near-interfacial V_O in model 2 of an amorphous SiO$_2$/InGaZnO$_4$ bilayer, both layers amorphous, 2.3 Å into the amorphous InGaZnO4 from interface 1, at a site bonded to 1 Ga + 1 In + 1 Zn
functional: HISS
remark: one site in one model; a metastable level in HSE06; includes a wider rearrangement of the stack; the same calculation in HSE06 missed its lab check
trap energy E$_T$ − E$_V$ for the +1/0 transition, with respect to the a-InGaZnO$_4$ valence band: 2.35 eV

interstitial O near the interface of amorphous HfO2 on amorphous InGaZnO4, 0.5 Å into the amorphous HfO2 from interface 1, bonded to 1 O + 1 Zn at charge +2, bonded to 1 Hf + 1 In + 1 Zn at charge -2
functional: HISS
remark: one site in one model; a metastable level in HSE06; includes a wider rearrangement of the stack; the defect moves or rebonds away from this site; not converged with the cell's size; its depth differs with its charge; the same calculation in HSE06 missed its lab check
trap energy E$_T$ − E$_V$ for the -1/-2 transition, with respect to the a-InGaZnO$_4$ valence band: 1.61 eV

H_i near the a-Al$_2$O$_3$/a-InGaZnO$_4$ interface, 4.5 Å into the amorphous InGaZnO4 from interface 1, bonded to 1 O at charge +1, bonded to 1 Ga at charge -1
functional: TASK
remark: one site in one model; one charge is only metastable; the glass itself may hold the carrier; the H stays a proton, with its electrons on the stack's own atoms; its depth differs with its charge; the same calculation in HSE06 missed its lab check
trap energy E$_T$ − E$_V$ for the +1/0 transition, with respect to the a-InGaZnO$_4$ valence band: 3.42 eV